Computed values

Nb-doped In2O3 (Ia-3, 6.25% of In sites substituted, 1.9×10²¹ cm⁻³), r2SCAN cell dimensions of the dopant-free crystal, periodic neutral dopants on 6-coordinate sites with O ligands, local point group 2, spin-orbit effects excluded by TASK on r2SCAN geometries (remark: not checked against measurements; another form is close in energy, and other methods may prefer it) → spectral weight of the unfolded band at the Fermi surface 75 %, fraction of the band's weight on niobium at the Fermi surface 14 %, contribution of the replaced host atom to the band at the Fermi surface before doping 3.3 %